Computed values

Q: What does HSE06 hybrid DFT give for Ga5LaNi (P4/mmm, No. 123)?
A: The calculated band gap E_g is 0.00 eV.

Task: estimate the PBEsol+DMFT result for CoMo (Pmma, No. 51).
Answer: calculated band gap E_g 0.00 eV

Q: What does HSE06 hybrid DFT give for InPd (R-3m, No. 166)?
A: The calculated band gap E_g is 0.00 eV.
Experiment gives InPd (B2, Pm-3m) a band gap of 0 eV (a metal, no gap).

Task: estimate the LDA (VWN) result for S2Zr (R-3m, No. 166) (under biaxial strain of -1% in the (0001) plane).
Answer: calculated band gap E_g 0.77 eV
Measurements on unstrained S2Zr (P-3m1) find a band gap of 1.82 eV.

Q: What does HSEsol give for CaMg5As4 (P-3m1)?
A: The calculated band gap E_g is 1.63 eV.

Task: estimate the HSE06 hybrid DFT result for HfRh2Cu (Fm-3m).
Answer: calculated band gap E_g 0.00 eV

Q: What does SCAN give for Al4AsNP2 (R3m, No. 160) (at a pressure of 6 GPa)?
A: The calculated band gap E_g is 0.29 eV.

Q: What does r2SCAN+SOC give for AsGaInN (Pmn2_1, No. 31) (remark: doubtful: so small a gap may close between the k-points)?
A: The calculated band gap E_g is 0.03 eV.